Computed values

crystal & space group & case & theory & remark & result \\
\hline
titanium monosilicide & Pnma & Mn on the Ti site & RPBE on r2SCAN geometries & not checked against measurements & Mn impurity formation energy, referenced to bulk Mn and bulk Ti 1.61 eV \\
tetragonal strontium titanium trioxide & - & Ru on the Ti site, charge +2, spin 1, about C1 symmetry, nucleus: O with 1 Ru at 1.86 Å, 1 Ti at 2.16 Å and 2 Sr at 2.70 to 2.74 Å, 1.86 Å from the atom with the most spin, mean of 2 alike & HSE06 & some of the distortion may be the host's own & spin-up minus spin-down p occupation in the atom's PAW sphere 0.071 electrons \\
amorphous In2O3 & - & In atom (bonded to 5 O; 3.48 Å from the defect) at an O vacancy with one H 2.8 Å away (charge -1; as H on metal; the missing O was bonded to 4 In; the metals nearest to the vacant site are In at 1.8 Å, In at 2.1 Å, In at 2.1 Å, In at 2.6 Å and In at 3.7 Å) & r2SCAN & not checked against measurements; a learned potential made the glass; it may ionize in a larger cell; metals trap two of the electrons, and in HSE06 such forms are almost never as stable as charge +1; without the cell's charged background, about 0.2 eV higher per unit of positive charge; with the core hole its sign may differ & In 1s XPS binding energy shift (initial-state approximation) referenced to the mean of all In sites in the defect-free film -0.12 eV; initial-state ΔBE(In 1s) vs. the same atom without the defect -0.04 eV \\
the gas-phase oxidative addition Pt(CH3)2 + SiHCl3 → PtH(SiCl3)(CH3)2 & - & - & ωB97X-D3(BJ) & a species has a lower, rearranged form; the bond is only partly broken in the product & q_Hirshfeld(Pt) in the product 0.33 e \\
alpha-quartz silicon(IV) oxide & - & Al-S pair (Al_Si–S_O), charge +2, spin 1/2, about C1 symmetry, nucleus: O with 2 Si at 1.59 to 1.64 Å, 3.05 Å from the atom with the most spin & PBEsol on HSE06 geometries & - & isotropic part of the ¹⁷O hyperfine tensor -8.00 MHz; ¹⁷O dipolar hyperfine coupling T (A∥ = a_iso + 2T) -2.50 MHz; ¹⁷O quadrupole coupling constant -5.50 MHz; N↑ − N↓ in the atom's Voronoi cell 0.017 electrons \\
Zn₂SnO₄ (P₄₁₂₂), with 6.25% of Zn replaced by Ti (1.5 × 10^21 cm^-3) & - & ordered neutral dopants, site CN = 6 (O neighbors), undoped-host lattice (r2SCAN), site sym. 2, w/o SOC & r2SCAN & not checked against measurements & ratio of doped to pristine band group velocity at the Fermi level, with supercell folding corrected for 0.94; fraction of spectral weight remaining in the unfolded band at the Fermi surface (FS) 94 %; Ti contribution to the band at the Fermi level 5.0 %; replaced-atom character of the undoped band at the Fermi surface 1.1 % \\
the reaction CH3CH(CH3)OH* → CH3CH(CH3)O* + H* on Rh(111) precovered with 2.5 Me-amd per nm² & - & 1.57 nm² cell, Me-amd: N,N'-dimethylacetamidinate & optB88-vdW//rev-vdW-DF2 & the same calculation in rev-vdW-DF2 missed its lab check on clean surfaces' barriers; any barrier to entering the layer is left out & Ea,app (from the gas-phase reactant) -0.26 eV \\
TiO₂:B,F (rutile, 1 B_Ti + 1 F_O in 16 f.u.) & - & most favorable arrangement found, P1 symmetry, no external stress & PBEsol & not checked against measurements; the rutile cell can't hold a distortion that may lower it & lowest zone-center optical phonon frequency of the 48-atom cell without LO-TO splitting 68 cm-1; maximum optical phonon frequency at Γ (48-atom cell, LO–TO splitting neglected) 1175 cm-1 \\
a-Si₃N₄ with 4.3 NH₂/nm² and 4.3 NH/nm² & - & etch step (*N)2(*NH)Si(NH2) + HCl(g) → (*N)2(*NH)SiCl + NH3(g) (HCl replacing NH2), Si center with Si-N distances of 1.71, 1.71, 1.81 and 1.85 Å before reaction, 1.71 Å bond cleaved, 1.16 nm² simulation cell & r2SCAN+rVV10 & not checked against measurements; its edge-sharing tetrahedra may be unusually reactive; one patch of a glass that a learned potential made; one site of one small amorphous model; the surface is metastable, as it has a lower form & ΔE_rxn with reactants and products at infinite separation -0.28 eV; energy of the adsorbed products relative to the separated reactants -0.82 eV; desorption energy E_des of the volatile product 0.54 eV \\
baddeleyite-type hafnium(IV) oxide & - & Sr-Zr pair (Sr_Hf–Zr_Hf), q = -1, S = 1/2, approximately C1 symmetry & HSE06 & - & total spin population on the Hf atoms -0.03 electrons; total spin population on the O atoms 1.01 electrons; total spin population on the Sr atoms 0.02 electrons; total spin population on the Zr atoms 0.00 electrons \\
adsorbate-free Ta (110) facet & - & Cl atom (in AlCl2; bonded to Al) of the adsorbed product of the step AlCl3 → AlCl2* + Cl*, 0.81 nm⁻² coverage & r2SCAN ΔSCF on r2SCAN+rVV10 geometries & its lab check passed, but had no case like this; the product may have lower forms; a charge-transfer final state, so the main line may lie higher & Cl 2p3/2 BE (vs. EF, one-point calibration to experiment) 198.74 eV \\
copper & Fm-3m & Mn randomly substituted for Cu, 2.9 per 100 host sites, ferromagnetic initial configuration & PBEsol & from only two cells & approximate Cu share of the projected DOS at the Fermi level 90 %; approximate Mn share of the projected DOS at the Fermi level 10 % \\